Relaxed structures from a DFT study of Al(CH3)3 adsorbed on Al-terminated NiAl(100)

They can include metastable forms and reference structures, such as a clean host or a free molecule. Learned potentials proposed many of the starting structures, and made any amorphous part.

A slab (Al49C3H9Ni36), relaxed in rev-vdW-DF2 with the first 48 atoms held:
97
Lattice="10.3862 0 0 -3.9947 9.5872 0 0 0 27.5" pbc="T T F"
Al 1.997 0.4 6
Al 5.992 1.198 6
Al -0.399 1.997 6
Al 3.595 2.796 6
Al 7.59 3.595 6
Al 1.198 4.394 6
Al 5.193 5.193 6
Al -1.198 5.992 6
Al 2.796 6.791 6
Al 6.791 7.59 6
Al 0.399 8.389 6
Al 4.394 9.188 6
Ni 0 0 7.44
Ni 3.995 0.799 7.44
Ni 7.989 1.598 7.44
Ni 1.598 2.397 7.44
Ni 5.593 3.196 7.44
Ni -0.799 3.995 7.44
Ni 3.196 4.794 7.44
Ni 7.19 5.593 7.44
Ni 0.799 6.392 7.44
Ni 4.794 7.19 7.44
Ni -1.598 7.989 7.44
Ni 2.397 8.788 7.44
Al 1.997 0.4 8.881
Al 5.992 1.198 8.881
Al -0.399 1.997 8.881
Al 3.595 2.796 8.881
Al 7.59 3.595 8.881
Al 1.198 4.394 8.881
Al 5.193 5.193 8.881
Al -1.198 5.992 8.881
Al 2.796 6.791 8.881
Al 6.791 7.59 8.881
Al 0.399 8.389 8.881
Al 4.394 9.188 8.881
Ni 0 0 10.321
Ni 3.995 0.799 10.321
Ni 7.989 1.598 10.321
Ni 1.598 2.397 10.321
Ni 5.593 3.196 10.321
Ni -0.799 3.995 10.321
Ni 3.196 4.794 10.321
Ni 7.19 5.593 10.321
Ni 0.799 6.392 10.321
Ni 4.794 7.19 10.321
Ni -1.598 7.989 10.321
Ni 2.397 8.788 10.321
Al 1.213 4.372 11.734
Al -1.225 5.997 11.734
Al 1.986 0.421 11.791
Al 5.983 1.194 11.792
Al -0.417 1.989 11.773
Al 3.604 2.775 11.773
Al 7.589 3.576 11.773
Al 5.217 5.191 11.79
Al 2.822 6.818 11.767
Al 6.768 7.59 11.774
Al 0.415 8.423 11.767
Al 4.394 9.178 11.792
Ni 0.791 6.38 13.001
Ni -0.762 4.05 13.145
Ni 3.173 4.816 13.154
Ni -1.568 7.977 13.155
Ni 10.317 0.014 13.289
Ni 4.016 0.76 13.341
Ni 7.933 1.513 13.317
Ni 1.56 2.46 13.275
Ni 5.632 3.137 13.288
Ni 7.263 5.581 13.276
Ni 4.75 7.195 13.341
Ni 2.419 8.822 13.282
Al 3.569 2.844 14.547
Al 6.845 7.584 14.548
Al 1.973 0.387 14.593
Al -0.435 2.063 14.574
Al 7.663 3.587 14.574
Al 5.191 5.165 14.593
Al 1.184 4.47 14.688
Al -1.122 6.007 14.689
Al 2.701 6.754 14.663
Al 0.402 8.286 14.663
Al 5.955 1.192 14.829
Al 4.402 9.151 14.828
Al 0.79 6.376 16.537
C 5.809 1.308 16.822
C 4.568 9.062 16.821
H 4.916 1.895 17.096
H 5.45 8.46 17.095
H 5.704 0.315 17.286
H 8.689 0.47 17.276
H 6.681 1.803 17.277
H 3.689 8.588 17.287
C 0.836 6.433 18.512
H 0.295 5.576 18.939
H 1.873 6.401 18.879
H 0.369 7.356 18.889

A slab (Al49C3H9Ni36), relaxed in rev-vdW-DF2 with the first 48 atoms held:
97
Lattice="10.3862 0 0 -3.9947 9.5872 0 0 0 27.5" pbc="T T F"
Al 1.997 0.4 6
Al 5.992 1.198 6
Al -0.399 1.997 6
Al 3.595 2.796 6
Al 7.59 3.595 6
Al 1.198 4.394 6
Al 5.193 5.193 6
Al -1.198 5.992 6
Al 2.796 6.791 6
Al 6.791 7.59 6
Al 0.399 8.389 6
Al 4.394 9.188 6
Ni 0 0 7.44
Ni 3.995 0.799 7.44
Ni 7.989 1.598 7.44
Ni 1.598 2.397 7.44
Ni 5.593 3.196 7.44
Ni -0.799 3.995 7.44
Ni 3.196 4.794 7.44
Ni 7.19 5.593 7.44
Ni 0.799 6.392 7.44
Ni 4.794 7.19 7.44
Ni -1.598 7.989 7.44
Ni 2.397 8.788 7.44
Al 1.997 0.4 8.881
Al 5.992 1.198 8.881
Al -0.399 1.997 8.881
Al 3.595 2.796 8.881
Al 7.59 3.595 8.881
Al 1.198 4.394 8.881
Al 5.193 5.193 8.881
Al -1.198 5.992 8.881
Al 2.796 6.791 8.881
Al 6.791 7.59 8.881
Al 0.399 8.389 8.881
Al 4.394 9.188 8.881
Ni 0 0 10.321
Ni 3.995 0.799 10.321
Ni 7.989 1.598 10.321
Ni 1.598 2.397 10.321
Ni 5.593 3.196 10.321
Ni -0.799 3.995 10.321
Ni 3.196 4.794 10.321
Ni 7.19 5.593 10.321
Ni 0.799 6.392 10.321
Ni 4.794 7.19 10.321
Ni -1.598 7.989 10.321
Ni 2.397 8.788 10.321
Al 6.787 7.602 11.742
Al 1.996 0.428 11.783
Al 5.989 1.183 11.767
Al -0.379 2.028 11.771
Al 3.59 2.77 11.781
Al 7.577 3.601 11.757
Al 1.204 4.394 11.799
Al 5.188 5.183 11.762
Al -1.18 5.983 11.758
Al 2.794 6.757 11.788
Al 0.422 8.406 11.76
Al 4.365 9.187 11.771
Ni 7.21 5.632 13.14
Ni -1.565 7.999 13.088
Ni 10.364 -0.001 13.172
Ni 8.011 1.647 13.18
Ni 4.815 7.199 13.23
Ni 3.981 0.8 13.317
Ni 5.548 3.159 13.26
Ni -0.838 4.045 13.287
Ni 3.261 4.669 13.278
Ni 0.734 6.456 13.279
Ni 2.361 8.697 13.308
Ni 1.645 2.4 13.362
Al 6.057 1.173 14.537
Al -0.408 2 14.593
Al 7.54 3.618 14.599
Al 1.179 4.453 14.592
Al 5.267 5.213 14.574
Al 2.831 6.681 14.588
Al 6.82 7.605 14.602
Al 4.393 9.207 14.599
Al 1.916 0.333 14.675
Al -1.289 6.021 14.713
Al 0.344 8.411 14.728
Al 3.618 2.751 14.849
Al -1.716 7.985 16.577
H 1.587 8.37 16.637
C 3.664 2.788 16.849
C 0.502 8.406 16.854
H 4.661 2.527 17.242
H 3.412 3.788 17.237
H 2.935 2.076 17.27
H 0.338 9.353 17.391
H 0.373 7.557 17.547
C -2.199 7.971 18.491
H 7.095 7.887 18.594
H -1.744 7.12 19.022
H -1.881 8.897 18.996

A slab (Al49C3H9Ni36), relaxed in rev-vdW-DF2 with the first 48 atoms held:
97
Lattice="10.3862 0 0 -3.9947 9.5872 0 0 0 27.5" pbc="T T F"
Al 1.997 0.4 6
Al 5.992 1.198 6
Al -0.399 1.997 6
Al 3.595 2.796 6
Al 7.59 3.595 6
Al 1.198 4.394 6
Al 5.193 5.193 6
Al -1.198 5.992 6
Al 2.796 6.791 6
Al 6.791 7.59 6
Al 0.399 8.389 6
Al 4.394 9.188 6
Ni 0 0 7.44
Ni 3.995 0.799 7.44
Ni 7.989 1.598 7.44
Ni 1.598 2.397 7.44
Ni 5.593 3.196 7.44
Ni -0.799 3.995 7.44
Ni 3.196 4.794 7.44
Ni 7.19 5.593 7.44
Ni 0.799 6.392 7.44
Ni 4.794 7.19 7.44
Ni -1.598 7.989 7.44
Ni 2.397 8.788 7.44
Al 1.997 0.4 8.881
Al 5.992 1.198 8.881
Al -0.399 1.997 8.881
Al 3.595 2.796 8.881
Al 7.59 3.595 8.881
Al 1.198 4.394 8.881
Al 5.193 5.193 8.881
Al -1.198 5.992 8.881
Al 2.796 6.791 8.881
Al 6.791 7.59 8.881
Al 0.399 8.389 8.881
Al 4.394 9.188 8.881
Ni 0 0 10.321
Ni 3.995 0.799 10.321
Ni 7.989 1.598 10.321
Ni 1.598 2.397 10.321
Ni 5.593 3.196 10.321
Ni -0.799 3.995 10.321
Ni 3.196 4.794 10.321
Ni 7.19 5.593 10.321
Ni 0.799 6.392 10.321
Ni 4.794 7.19 10.321
Ni -1.598 7.989 10.321
Ni 2.397 8.788 10.321
Al 5.978 1.181 11.733
Al -0.388 2.024 11.743
Al 7.614 3.623 11.746
Al 4.372 9.166 11.733
Al 1.994 0.391 11.767
Al 3.59 2.796 11.755
Al 1.199 4.42 11.795
Al 5.196 5.204 11.762
Al -1.183 6 11.798
Al 2.77 6.777 11.82
Al 6.805 7.583 11.766
Al 0.397 8.359 11.788
Ni 10.322 0.021 13.14
Ni 7.991 1.586 13.101
Ni 5.633 3.199 13.118
Ni 3.986 0.781 13.227
Ni 1.602 2.393 13.237
Ni 4.808 7.19 13.201
Ni 2.373 8.777 13.245
Ni -0.781 4.018 13.293
Ni 3.198 4.783 13.274
Ni 7.189 5.604 13.301
Ni -1.588 7.99 13.307
Ni 0.799 6.386 13.516
Al 6.044 1.246 14.536
Al 1.916 0.427 14.599
Al -0.458 1.962 14.571
Al 3.685 2.754 14.565
Al 7.582 3.532 14.576
Al 5.21 5.15 14.622
Al 6.742 7.663 14.592
Al 4.37 9.221 14.591
Al 1.247 4.258 14.677
Al -1.284 5.979 14.675
Al 0.39 8.522 14.675
Al 2.973 6.825 14.761
Al 0.868 6.403 16.131
C 1.274 4.273 16.829
C 0.442 8.527 16.827
H 2.232 3.728 16.885
C -1.15 6.001 16.885
H 1.147 9.373 16.888
H -1.592 4.997 16.986
H -1.942 6.761 16.983
H 0.454 3.592 17.106
H -0.57 8.877 17.092
H 1.378 4.977 17.686
H 0.77 7.908 17.693
H -0.568 6.119 17.822

A slab (Al49C3H9Ni36), relaxed in rev-vdW-DF2 with the first 48 atoms held:
97
Lattice="10.3862 0 0 -3.9947 9.5872 0 0 0 27.5" pbc="T T F"
Al 1.997 0.4 6
Al 5.992 1.198 6
Al -0.399 1.997 6
Al 3.595 2.796 6
Al 7.59 3.595 6
Al 1.198 4.394 6
Al 5.193 5.193 6
Al -1.198 5.992 6
Al 2.796 6.791 6
Al 6.791 7.59 6
Al 0.399 8.389 6
Al 4.394 9.188 6
Ni 0 0 7.44
Ni 3.995 0.799 7.44
Ni 7.989 1.598 7.44
Ni 1.598 2.397 7.44
Ni 5.593 3.196 7.44
Ni -0.799 3.995 7.44
Ni 3.196 4.794 7.44
Ni 7.19 5.593 7.44
Ni 0.799 6.392 7.44
Ni 4.794 7.19 7.44
Ni -1.598 7.989 7.44
Ni 2.397 8.788 7.44
Al 1.997 0.4 8.881
Al 5.992 1.198 8.881
Al -0.399 1.997 8.881
Al 3.595 2.796 8.881
Al 7.59 3.595 8.881
Al 1.198 4.394 8.881
Al 5.193 5.193 8.881
Al -1.198 5.992 8.881
Al 2.796 6.791 8.881
Al 6.791 7.59 8.881
Al 0.399 8.389 8.881
Al 4.394 9.188 8.881
Ni 0 0 10.321
Ni 3.995 0.799 10.321
Ni 7.989 1.598 10.321
Ni 1.598 2.397 10.321
Ni 5.593 3.196 10.321
Ni -0.799 3.995 10.321
Ni 3.196 4.794 10.321
Ni 7.19 5.593 10.321
Ni 0.799 6.392 10.321
Ni 4.794 7.19 10.321
Ni -1.598 7.989 10.321
Ni 2.397 8.788 10.321
Al 6.023 1.192 11.746
Al 3.585 2.792 11.733
Al 1.198 4.383 11.733
Al -1.216 6.018 11.746
Al 1.946 0.376 11.809
Al -0.402 1.941 11.809
Al 7.579 3.587 11.766
Al 5.194 5.228 11.774
Al 2.828 6.805 11.774
Al 6.78 7.632 11.837
Al 0.396 8.375 11.766
Al 4.438 9.193 11.837
Ni 4.023 0.802 13.094
Ni -0.807 4.021 13.095
Ni 1.598 2.398 13.209
Ni 5.561 3.206 13.167
Ni 3.168 4.752 13.166
Ni 0.821 6.368 13.167
Ni 7.973 1.587 13.313
Ni 7.196 5.587 13.28
Ni -1.6 7.971 13.313
Ni 2.391 8.791 13.28
Ni 4.83 7.244 13.394
Ni 0.015 0.019 13.832
Al 2.204 0.462 14.637
Al 5.9 1.249 14.569
Al -0.421 2.211 14.637
Al 3.59 2.803 14.613
Al 7.562 3.606 14.633
Al 1.206 4.392 14.613
Al 5.132 5.14 14.59
Al -1.116 5.927 14.568
Al 2.772 6.715 14.591
Al 0.421 8.368 14.633
Al 6.862 7.444 14.764
Al 4.235 9.196 14.764
Al 6.314 9.466 16.384
H 7.045 6.348 16.747
H 3.148 8.982 16.737
C 6.991 7.439 16.922
C 4.187 9.312 16.924
H -2.416 7.725 17.336
H 8.096 0.733 17.359
H 6.234 7.504 17.721
H 4.512 8.609 17.709
C 0.58 0.847 17.973
H 1.681 0.863 18.007
H 0.239 1.894 17.978
H 0.216 0.364 18.895
